Calculated properties

4H-SiC (space group P63mc), Hg on Si's site, on the hexagonal site of Si, net spin 1 μB at charge -1 and 0 μB at charge -2 / HISS (remark: this method missed its lab check) / transition level ε(1-/2-) measured from the VBM 1.81 eV / transition level ε(1-/2-) measured down from the CBM 1.87 eV
CuAu-I ordered InGaAs2, vacant gallium site adjacent to interstitial hydrogen, ordered alloy, lowest-energy configuration for each charge state / DD-r2SCAN (remark: not checked against measurements) / transition level ε(0/1-) measured from the VBM 0.09 eV / d(E_T − E_V)/dp, 0/-1 level 1 meV/GPa / d[E_C − ε(0/-1)]/dP 99 meV/GPa
orthorhombic silicon carbodiimide nitride (space group Aea2), hydrogen substitutional on nitrogen, substitutional site 8b, coordination number 1 with C ligands, mean bond length at the site 1.21 Å / HSE (remark: the host's gap may be too narrow) / transition level ε(2+/0) measured from the VBM 1.16 eV / transition level ε(2+/0) measured down from the CBM 4.65 eV
monoclinic arsenic triselenide, interstitial aluminum / r2SCAN+rVV10 with HSE06 band edges (remark: a lower state may be missing) / transition level ε(3+/1+) measured from the VBM 0.70 eV / transition level ε(3+/1+) measured down from the CBM 1.29 eV
monoclinic IGZO (space group P2/m), nitrogen substitutional on oxygen adjacent to a vacant oxygen site, cation-ordered cell, pair of O sites: 2 Ga + 2 Zn neighbours, average bond length 1.99 Å, and 2 Ga + 2 Zn neighbours, average bond length 2.03 Å, M = 1 μB at charge 0, M = 0 μB at charge -1 / HISS (remark: one charge is never the lowest (negative U); this method missed its lab check) / transition level ε(0/1-) measured from the VBM 3.50 eV / transition level ε(0/1-) measured down from the CBM 0.54 eV
monoclinic ZrO2 (space group P21/c), Ge on Zr's site, net spin 1 μB at charge +1 and 0 μB at charge 0 / HSE (remark: the host itself traps this carrier about as well) / transition level ε(1+/0) measured from the VBM 0.62 eV / transition level ε(1+/0) measured down from the CBM 4.67 eV
macedonite (lead titanate), interstitial chromium / HSE (remark: a lower state may be missing; a less sure level; less sure for a partly filled d or f shell; the host's gap is unsure; this method missed its lab check) / transition level ε(3+/2+) measured from the VBM 0.83 eV / transition level ε(3+/2+) measured down from the CBM 2.32 eV
rhombohedral Sb2Te3 (space group R-3m), H on Te's site, on the 6c site with 3 Sb neighbours at a mean 3.00 Å / r2SCAN+rVV10 with HSE06 band edges (remark: an unsure finite-size correction; a lower state may be missing; spin-orbit coupling matters here, and is left out; a charge may not be stable; this method missed its lab check) / transition level ε(1+/1-) measured from the VBM 0.22 eV / transition level ε(1+/1-) measured down from the CBM 0.21 eV
rhombohedral YOF (space group R-3m), interstitial Si / DD-RSH-CAM (remark: a lower state may be missing; the guest may have taken a host atom's site; the host's gap may be too wide; this method missed its lab check) / transition level ε(4+/2+) measured from the VBM 5.02 eV / transition level ε(4+/2+) measured down from the CBM 3.51 eV
B-tantalum pentoxide (space group C2/c), ruthenium substitutional on tantalum / G0W0 from r2SCAN + r2SCAN relaxation energies (remark: less sure for a partly filled d or f shell; the host's gap is unsure; not converged with the cell's size; not checked against measurements) / transition level ε(2-/3-) measured from the VBM 3.88 eV
adsorbed Au atom (Au_ad) on free-standing monolayer 1T-ZrS2 / HSE (remark: a shallow level, mostly set by the cell's size; depends on the cell's size; such values missed their lab check) / transition level ε(1+/0) measured from the VBM 1.80 eV / transition level ε(1+/0) measured down from the CBM 0.26 eV / (+1/0) charge transition level relative to the vacuum level -5.31 eV
YAG (Y3Al5O12) (space group Ia-3d), S on O's site / HSE (remark: the host's gap may be too narrow) / transition level ε(4+/2+) measured from the VBM 1.81 eV / transition level ε(4+/2+) measured down from the CBM 4.49 eV / transition level ε(2+/0) measured from the VBM 1.93 eV / transition level ε(2+/0) measured down from the CBM 4.37 eV
rutile tin dioxide, interstitial zinc / DD-RSH-CAM + a hydrogenic model with r2SCAN's band mass (remark: a lower state may be missing; the host's gap may be too wide; this method missed its lab check) / transition level ε(2+/1+) measured from the VBM 4.04 eV / transition level ε(2+/1+) measured down from the CBM 0.10 eV / transition level ε(1+/0) measured from the VBM 4.12 eV / transition level ε(1+/0) measured down from the CBM 0.03 eV
Os substituting for Mo in free-standing monolayer 2H-MoTe2 / HSE (remark: such values missed their lab check) / transition level ε(0/1-) measured from the VBM 1.28 eV / transition level ε(0/1-) measured down from the CBM 0.29 eV / (0/-1) charge transition level relative to the vacuum level -3.94 eV
Hf substituting for W in free-standing monolayer 2H-WSe2 / HSE (remark: such values missed their lab check) / transition level ε(1-/2-) measured from the VBM 1.58 eV / transition level ε(1-/2-) measured down from the CBM 0.50 eV / (-1/-2) charge transition level relative to the vacuum level -3.90 eV
alpha-GeTe (space group R3m), N on Te's site / HSE06 + a hydrogenic model with r2SCAN's band mass (remark: spin-orbit coupling matters here, and is left out; this method missed its lab check) / transition level ε(0/1-) measured from the VBM 0.00 eV / transition level ε(0/1-) measured down from the CBM 0.72 eV